Computed values

r²SCAN run on orthorhombic ClCrO (Pmmn), bands: r2scan finished: frontier d-band width W = 1.88 eV, largest hopping integral in the frontier d bands = 0.144 eV, spread of the on-site energies of the frontier d orbitals = 0.24 eV